* Ag4 Mg4 Y3 (space group Immm): DFT-r2SCAN elastic constant (C44) 7.0 GPa, elastic constant (C55) 18.1 GPa, elastic constant (C66) 40.5 GPa
* Hf1 Rh1 Ti4 (space group C2/m): DFT-r2SCAN elastic constant (C11) 234 GPa, elastic constant (C12) 87.8 GPa, elastic constant (C13) 84.2 GPa, elastic constant (C22) 207 GPa, elastic constant (C23) 104 GPa, elastic constant (C33) 206 GPa
* Zr6AuTe2 (space group P-62m): DFT-r2SCAN elastic constant (C11) 199 GPa, elastic constant (C12) 91.5 GPa, elastic constant (C13) 86.4 GPa, elastic constant (C33) 169 GPa, elastic constant (C44) 56.1 GPa
* B1 Lu1 Rh3 (space group Pm-3m): DFT-r2SCAN elastic constant (C11) 388 GPa, elastic constant (C12) 112 GPa, elastic constant (C44) 81.0 GPa
* Ba2 Hf3 Se8 (space group C2/m): r2SCAN+rVV10 elastic constant (C46) 3.3 GPa
* Br2 La2 P1 (space group P-3m1): r2SCAN+rVV10 elastic constant (C11) 72.2 GPa, elastic constant (C12) 25.0 GPa, elastic constant (C13) 15.9 GPa, elastic constant (C33) 33.5 GPa, elastic constant (C44) 11.0 GPa, elastic constant (C14) -1.5 GPa
* C18H32MnN2O8P2 (space group P-1): r2SCAN+rVV10 elastic constant (C24) -1.6 GPa, elastic constant (C25) 2.2 GPa, elastic constant (C26) -7.0 GPa, elastic constant (C34) 3.5 GPa, elastic constant (C35) -22.4 GPa, elastic constant (C36) -4.2 GPa
* C13H13NO (space group P-1): r2SCAN+rVV10 elastic constant (C44) 3.3 GPa, elastic constant (C55) 9.4 GPa, elastic constant (C66) 10.1 GPa, elastic constant (C14) -0.2 GPa, elastic constant (C15) -1.9 GPa, elastic constant (C16) -0.6 GPa